Simulation summary

At the LDA level, AgIn₇ (P6̄m2, No. 187) (remark: doubtful: the cell and its end members may not have kept one structure) shows an energy of mixing from Ag and In in the P63/mmc structure of 46.79 meV/atom.